{"compound": "hcp Ru", "system": "migration of the F interstitial, path: the lowest for long-range travel along one line", "method": "PBEsol", "remark": "this method missed its lab check", "volume of migration, defined as +∂E_m/∂p [Å3]": -0.1, "strain derivative of the migration barrier for biaxial strain in the (001) plane (tensile positive) [meV/%]": -275, "strain sensitivity of the diffusion (migration) barrier, ∂E_m/∂ε, uniaxial stress along [100], tension positive [meV/%]": -101}
{"compound": "Al(NMe2)3 adsorbed on hydroxylated α-Al2O3(0001), with 15.3 bridging OH per nm²", "system": "undissociated, 0.73 molecules/nm²", "method": "r2SCAN+rVV10", "sum of the net atomic Bader charges over the adsorbate [e]": 0.13, "adsorbate-induced shift of the vacuum level [eV]": 0.65}
{"compound": "orthorhombic Pca2₁ Hf0.5Zr0.5O2", "system": "(001) film, +3% biaxial strain, Hf16Zr16O64 SQS cell, homogeneous polarization switching via the tetragonal phase", "method": "PBEsol", "remark": "not checked against measurements; the tetragonal structure is no minimum here, so the path may pass by others", "spontaneous polarization P_s (half the switched charge along c) [μC cm⁻²]": 41.8}
{"compound": "cleavage of free TaF2Cl3⁺ into TaFCl3 and F with the charge retained on the F fragment", "method": "ωB97M-V//ωB97X-D3(BJ)", "remark": "not checked against measurements", "0 K dissociation energy [eV]": 12.22}